AsB₄GaSb₄ [#8] was studied in MACE-MPA-0 (machine-learned potential) (remark: without LO-TO splitting), where its ω_max(Γ) equals 465 1/cm.